Formula; Space group; System; Theory; Result
intermetallic HfIr3; Pm-3m; -; r2SCAN; ΔEf -0.85 eV/atom
AlCrAsO6; P-31c; -; r2SCAN+U; "wavelength of the dip in reflectivity 550 nm; reflectance at the dip 8 %"
In3AsS3; Cm; -; r2SCAN+rVV10; "single-crystal elastic constant C11 61.9 GPa; single-crystal elastic constant C12 12.1 GPa; single-crystal elastic constant C13 17.1 GPa; single-crystal elastic constant C22 77.9 GPa; single-crystal elastic constant C23 23.1 GPa; single-crystal elastic constant C33 55.8 GPa"
MgMo2O2(PO4)2; P1; -; HSE06; theoretical Eg^dir 1.61 eV
CuCr2O7·2H2O; P21/c; -; r2SCAN+rVV10; "O–H nearest-neighbor distance 0.98 Å; Cr–O nearest-neighbor distance 1.58 Å; Cu–O nearest-neighbor distance 1.93 Å"
intermetallic Rh2Cu2Zn3; R-3m; -; r2SCAN; "average partial charge on rhodium by Bader partitioning -0.55 e; average partial charge on copper by Bader partitioning 0.00 e; average partial charge on zinc by Bader partitioning 0.37 e"
scandium manganese carbide (ScMn3C2); Amm2; -; r2SCAN; average interband dielectric loss factor ε″ over the 800–2500 nm band 23
intermetallic La2PdPt3Ga2; P3m1; -; r2SCAN; "average Bader volume per La atom 21.3 Å³; average Bader volume per Pd atom 20.6 Å³; average Bader volume per Pt atom 23.9 Å³; average Bader volume per Ga atom 15.5 Å³"
intermetallic TiNi3Pt4; I4/mmm; -; r2SCAN; "plasma frequency ωp 3.59 eV; r.m.s. Fermi speed 2.64 ×10⁵ m/s; product of electrical resistivity ρ and carrier mean free path λ 11.8 ×10⁻¹⁶ Ω m²; ħω_p,min 2.95 eV; highest plasma frequency ωp in any direction 3.87 eV; ρλ product along the best axis 10.1 ×10⁻¹⁶ Ω m²"
La8Rh2Ir3; C2/m; 193Ir Mössbauer spectrum; r2SCAN; ⟨δ⟩ relative to Ir metal 3.52 mm/s
intermetallic MgRhAg2; P4/mmm; -; r2SCAN; theoretical electronic band gap 0.00 eV
HfV2Al4; I4/mmm; -; r2SCAN; "volume-normalised absorption cross-section of a small spherical particle in water over 400–700 nm 14 μm²/μm³; volume-normalised absorption cross-section of a small spherical particle in water over 700–1350 nm 4.3 μm²/μm³"